DFT results

When the gas-phase reaction CoI2 + H2 → CoHI + HI is calculated with PBE0-D3(BJ) (remark: spin-orbit coupling is treated only roughly), the modulus of the imaginary harmonic frequency of the transition structure is 440 cm^-1, the d(H-H) of the breaking bond in the transition state is 1.934 angstrom, the length of the Co-I bond being cleaved at the first-order saddle point is 2.860 angstrom, the R_TS(I-H) for bond formation is 1.645 angstrom and the R_TS(Co-H) for bond formation is 1.583 angstrom. We ran PBE0-D3(BJ) on the gas-phase reaction IrH(PF3)4 + NH3 → Ir(NH2)(PF3)4 + H2 and found that its modulus of the imaginary harmonic frequency of the transition structure is 698 cm^-1, its length of the N-H bond being cleaved at the first-order saddle point is 1.639 angstrom, its length of the Ir-H bond being cleaved at the first-order saddle point is 1.793 angstrom, its r_TS(H-H, forming) is 0.896 angstrom and its R_TS(Ir-N) for bond formation is 2.080 angstrom. We ran PBE0-D3(BJ) on the gas-phase reaction Mn(MeCp)(CO)3 + H2O → Mn(OH)(CO)3 + MeCpH and found that its modulus of the imaginary harmonic frequency of the transition structure is 772 cm^-1, its length of the O-H bond being cleaved at the first-order saddle point is 1.378 angstrom, its length of the Mn-C bond being cleaved at the first-order saddle point is 3.229 angstrom, its R_TS(C-H) for bond formation is 1.250 angstrom and its R_TS(Mn-O) for bond formation is 1.926 angstrom. We ran PBE0-D3(BJ) on the gas-phase reaction Ga(acac)3 + H2O → Ga(OH)(acac)2 + Hacac (acac: acetylacetonato) and found that its modulus of the imaginary harmonic frequency of the transition structure is 637 cm^-1, its length of the O-H bond being cleaved at the first-order saddle point is 1.180 angstrom, its length of the Ga-O bond being cleaved at the first-order saddle point is 2.265 angstrom, its R_TS(O-H) for bond formation is 1.230 angstrom and its R_TS(Ga-O) for bond formation is 1.973 angstrom. When the gas-phase reaction SnEt4 + HF → SnEt3F + C2H6 is calculated with PBE0-D3(BJ), the modulus of the imaginary harmonic frequency of the transition structure is 1016 cm^-1, the length of the F-H bond being cleaved at the first-order saddle point is 1.221 angstrom, the length of the Sn-C bond being cleaved at the first-order saddle point is 2.463 angstrom, the R_TS(C-H) for bond formation is 1.332 angstrom and the R_TS(Sn-F) for bond formation is 2.364 angstrom. When the gas-phase reaction NbI5 + NH3 → NbI4(NH2) + HI is calculated with ωB97M-V, the modulus of the imaginary harmonic frequency of the transition structure is 875 cm^-1, the length of the N-H bond being cleaved at the first-order saddle point is 1.503 angstrom, the length of the Nb-I bond being cleaved at the first-order saddle point is 3.695 angstrom, the R_TS(I-H) for bond formation is 1.770 angstrom and the R_TS(Nb-N) for bond formation is 2.066 angstrom. When the gas-phase reaction AlI3 + H2O → AlI2(OH) + HI is calculated with PBE0-D3(BJ), the modulus of the imaginary harmonic frequency of the transition structure is 257 cm^-1, the length of the O-H bond being cleaved at the first-order saddle point is 1.749 angstrom, the length of the Al-I bond being cleaved at the first-order saddle point is 2.914 angstrom, the R_TS(I-H) for bond formation is 1.673 angstrom and the R_TS(Al-O) for bond formation is 1.734 angstrom. We ran PBE0-D3(BJ) on the gas-phase reaction Mo(NtBu)2(StBu)2 + NH3 → Mo(NtBu)2(NH2)(StBu) + tBuSH and found that its modulus of the imaginary harmonic frequency of the transition structure is 327 cm^-1, its length of the N-H bond being cleaved at the first-order saddle point is 1.672 angstrom, its length of the Mo-S bond being cleaved at the first-order saddle point is 2.825 angstrom, its R_TS(S-H) for bond formation is 1.416 angstrom and its R_TS(Mo-N) for bond formation is 2.118 angstrom. We ran PBE0-D3(BJ) on the gas-phase reaction Si(OtBu)4 + H2O → Si(OH)(OtBu)3 + tBuOH and found that its modulus of the imaginary harmonic frequency of the transition structure is 642 cm^-1, its length of the O-H bond being cleaved at the first-order saddle point is 1.313 angstrom, its length of the Si-O bond being cleaved at the first-order saddle point is 1.829 angstrom, its R_TS(O-H) for bond formation is 1.097 angstrom and its R_TS(Si-O) for bond formation is 1.921 angstrom. When the gas-phase reaction Mo(acac)3 + NH3 → Mo(NH2)(acac)2 + Hacac (acac: acetylacetonato) is calculated with PBE0-D3(BJ), the modulus of the imaginary harmonic frequency of the transition structure is 354 cm^-1, the length of the N-H bond being cleaved at the first-order saddle point is 1.649 angstrom, the length of the Mo-O bond being cleaved at the first-order saddle point is 2.247 angstrom, the R_TS(O-H) for bond formation is 1.062 angstrom and the R_TS(Mo-N) for bond formation is 2.071 angstrom. When the gas-phase reaction SnH3(iBu) → SnH4 + Me2C=CH2 is calculated with PBE0-D3(BJ), the modulus of the imaginary harmonic frequency of the transition structure is 999 cm^-1, the length of the C-H bond being cleaved at the first-order saddle point is 1.843 angstrom, the length of the Sn-C bond being cleaved at the first-order saddle point is 2.399 angstrom and the R_TS(Sn-H) for bond formation is 1.929 angstrom. When the gas-phase reaction Sn(OiPr)4 + H2S → Sn(OiPr)3(SH) + iPrOH is calculated with PBE0-D3(BJ), the modulus of the imaginary harmonic frequency of the transition structure is 726 cm^-1, the length of the S-H bond being cleaved at the first-order saddle point is 1.525 angstrom, the length of the Sn-O bond being cleaved at the first-order saddle point is 2.043 angstrom, the R_TS(O-H) for bond formation is 1.350 angstrom and the R_TS(Sn-S) for bond formation is 2.741 angstrom. We ran PBE0-D3(BJ) on the gas-phase reaction BEt3 + NH3 → BEt2(NH2) + C2H6 and found that its modulus of the imaginary harmonic frequency of the transition structure is 1398 cm^-1, its length of the N-H bond being cleaved at the first-order saddle point is 1.314 angstrom, its length of the B-C bond being cleaved at the first-order saddle point is 1.862 angstrom, its R_TS(C-H) for bond formation is 1.374 angstrom and its R_TS(B-N) for bond formation is 1.592 angstrom. When the gas-phase reaction Ir(MeCp)(chd) + H2 → IrH(chd) + MeCpH (chd: 1,3-cyclohexadiene) is calculated with PBE0-D3(BJ), the modulus of the imaginary harmonic frequency of the transition structure is 575 cm^-1, the d(H-H) of the breaking bond in the transition state is 1.835 angstrom, the length of the Ir-C bond being cleaved at the first-order saddle point is 2.420 angstrom, the R_TS(C-H) for bond formation is 1.711 angstrom and the R_TS(Ir-H) for bond formation is 1.607 angstrom. When the gas-phase reaction SiF3(NEtMe) → SiF3(NHMe) + C2H4 is calculated with PBE0-D3(BJ), the modulus of the imaginary harmonic frequency of the transition structure is 2073 cm^-1, the length of the C-H bond being cleaved at the first-order saddle point is 1.427 angstrom, the length of the N-C bond being cleaved at the first-order saddle point is 1.962 angstrom and the R_TS(N-H) for bond formation is 1.323 angstrom. When the gas-phase reaction VCp2 + H2O → VCp(OH) + CpH is calculated with PBE0-D3(BJ), the modulus of the imaginary harmonic frequency of the transition structure is 946 cm^-1, the length of the O-H bond being cleaved at the first-order saddle point is 1.375 angstrom, the length of the V-C bond being cleaved at the first-order saddle point is 3.130 angstrom, the R_TS(C-H) for bond formation is 1.275 angstrom and the R_TS(V-O) for bond formation is 1.982 angstrom. We ran PBE0-D3(BJ) on the gas-phase reaction BH2I → BI + H2 and found that its magnitude of the imaginary vibrational wavenumber at the saddle point is 827 cm^-1, its shortest B-H distance in the transition state (breaking bond) is 1.305 Å, its longest B-H distance in the transition state (breaking bond) is 1.525 Å and its transition-state H–H distance for the bond being formed is 0.944 angstrom. When the gas-phase reaction Si(iPr)F3 → SiHF3 + propene is calculated with PBE0-D3(BJ), the modulus of the imaginary harmonic frequency of the transition structure is 618 cm^-1, the length of the C-H bond being cleaved at the first-order saddle point is 1.771 angstrom, the length of the Si-C bond being cleaved at the first-order saddle point is 2.104 angstrom and the R_TS(Si-H) for bond formation is 1.574 angstrom. When the gas-phase reaction Ru(EtCp)2 + HF → Ru(EtCp)F + EtCpH is calculated with PBE0-D3(BJ), the modulus of the imaginary harmonic frequency of the transition structure is 973 cm^-1, the length of the F-H bond being cleaved at the first-order saddle point is 1.177 angstrom, the length of the Ru-C bond being cleaved at the first-order saddle point is 2.921 angstrom, the R_TS(C-H) for bond formation is 1.346 angstrom and the R_TS(Ru-F) for bond formation is 2.148 angstrom. We ran PBE0-D3(BJ) on the gas-phase reaction GaMe2(nBu) → GaHMe2 + C4H8 (C4H8: 1-butene) and found that its modulus of the imaginary harmonic frequency of the transition structure is 680 cm^-1, its length of the C-H bond being cleaved at the first-order saddle point is 1.721 angstrom, its length of the Ga-C bond being cleaved at the first-order saddle point is 2.153 angstrom and its R_TS(Ga-H) for bond formation is 1.668 angstrom. We ran PBE0-D3(BJ) on the gas-phase reaction HfCl3(NHEt) → HfCl3(NH2) + C2H4 and found that its modulus of the imaginary harmonic frequency of the transition structure is 1892 cm^-1, its length of the C-H bond being cleaved at the first-order saddle point is 1.318 angstrom, its length of the N-C bond being cleaved at the first-order saddle point is 2.167 angstrom and its R_TS(N-H) for bond formation is 1.473 angstrom. When the gas-phase reaction CH2CHCHCCCH2 → CH2CHCCCCH + H2 is calculated with PBE0-D3(BJ), the magnitude of the imaginary vibrational wavenumber at the saddle point is 1213 cm^-1, the shortest C-H distance in the transition state (breaking bond) is 1.563 Å, the longest C-H distance in the transition state (breaking bond) is 1.575 Å and the transition-state H–H distance for the bond being formed is 0.954 angstrom. When the gas-phase reaction Mo(NtBu)2(StBu)2 → Mo(NtBu)2(SH)(StBu) + Me2C=CH2 is calculated with ωB97M-V, the modulus of the imaginary harmonic frequency of the transition structure is 259 cm^-1, the length of the C-H bond being cleaved at the first-order saddle point is 1.155 angstrom, the length of the S-C bond being cleaved at the first-order saddle point is 3.339 angstrom and the R_TS(S-H) for bond formation is 2.212 angstrom. We ran PBE0-D3(BJ) on the gas-phase reaction Ti(CH3CH(CH3)O)4 → Ti(CH3CH(CH2)O)(CH3CH(CH3)O)2 + CH3CH(CH3)OH and found that its magnitude of the imaginary vibrational wavenumber at the saddle point is 872 cm^-1, its transition-state C–H bond length for the bond being broken is 1.535 angstrom, its transition-state Ti–O bond length for the bond being broken is 2.048 angstrom and its r(O···H) of the newly forming bond in the transition structure is 1.128 angstrom.